DFT results

[DFT-r2SCAN] RbVO2(SO4)·3H2O (space group P21): ΔE(VB1–VB2) = 0.00 eV
[DFT-r2SCAN] Ag₂BiSbS₄ (space group Imma): ΔE(VB1–VB2) = 0.00 eV
[r2SCAN+rVV10] KSb₄F₁₃ (space group I4/m): ΔE(VB1–VB2) = 0.05 eV
[DFT-r2SCAN] LiS₂ (space group P2₁/c): ΔE(VB1–VB2) = 0.18 eV
[DFT-r2SCAN] CaAgP₃O₉ (space group P1̄): ΔE(VB1–VB2) = 0.03 eV
[DFT-r2SCAN] Cs₃Rh₂H₉ (space group P6₃/mmc): ΔE(VB1–VB2) = 0.00 eV
[DFT-r2SCAN] PbScO2F (space group P4mm): ΔE(VB1–VB2) = 0.85 eV
[r2SCAN+rVV10] Cs₃K₃HgCl₈ (space group R3̄m): ΔE(VB1–VB2) = 0.00 eV
[r2SCAN+rVV10] C₄H₈AsOPS₂ (space group P1̄): ΔE(VB1–VB2) = 0.12 eV
[DFT-r2SCAN] BaMg₂FeH₈ (space group P3̄m1): ΔE(VB1–VB2) = 0.11 eV
[DFT-r2SCAN] Bi6ScNb3O18 (space group P1): ΔE(VB1–VB2) = 0.01 eV
[DFT-r2SCAN] Cd₃SnS₂F₆ (space group C2/m): ΔE(VB1–VB2) = 0.01 eV
[DFT-r2SCAN] La₂BiRhO₆ (space group P2₁/c): ΔE(VB1–VB2) = 0.00 eV
[DFT-r2SCAN] K₃Cu₃As₂ (space group R3̄m): ΔE(VB1–VB2) = 0.00 eV
[DFT-r2SCAN] Mg₁₀Si₃O₁₄(OH)₄ (space group Pnnm): ΔE(VB1–VB2) = 0.00 eV
[r2SCAN+rVV10] C₁₂H₁₈N₄O₂ (space group C2/c): ΔE(VB1–VB2) = 0.03 eV
[r2SCAN+rVV10] Cs4Dy3HoSe8 (space group R-3m): ΔE(VB1–VB2) = 0.00 eV
[r2SCAN+rVV10] C₃₄H₃₀N₄O₁₂ (space group P1̄): ΔE(VB1–VB2) = 0.09 eV
[DFT-r2SCAN] TbZnB₅O₁₀ (space group P2₁/c): ΔE(VB1–VB2) = 0.00 eV
[DFT-r2SCAN] CsPb₂O₄ (space group R3m): ΔE(VB1–VB2) = 0.00 eV
[DFT-r2SCAN] M-Nb₂O₅ (space group I4/mmm): ΔE(VB1–VB2) = 0.02 eV
[r2SCAN+rVV10] La₂ZnSnSe₅ (space group Cmc2₁): ΔE(VB1–VB2) = 0.38 eV
[r2SCAN+rVV10] C₁₂H₁₄FeN₂O₂S₂ (space group P1̄): ΔE(VB1–VB2) = 0.00 eV
[r2SCAN+rVV10] C₁₆H₁₂N₂O₂ (space group P1̄): ΔE(VB1–VB2) = 0.15 eV
[r2SCAN+rVV10] K₂GeBr₂Cl₂ (space group I4/mmm): ΔE(VB1–VB2) = 2.14 eV
[DFT-r2SCAN] TbTm₃(PO₄)₄ (space group Cm): ΔE(VB1–VB2) = 0.02 eV
[r2SCAN+rVV10] C16H19NO3S (space group P1): ΔE(VB1–VB2) = 0.03 eV
[r2SCAN+rVV10] K3NaAu2As2 (space group Pm): ΔE(VB1–VB2) = 0.32 eV
[r2SCAN+rVV10] C13H10ClNO3S (space group P-1): ΔE(VB1–VB2) = 0.00 eV
[r2SCAN+rVV10] Mg4Te3Se (space group R3m): ΔE(VB1–VB2) = 0.00 eV
[r2SCAN+rVV10] ZnTiF6·6H2O (space group R-3): ΔE(VB1–VB2) = 0.00 eV
[DFT-r2SCAN] Nd₂CuScS₅ (space group Cmc2₁): ΔE(VB1–VB2) = 0.24 eV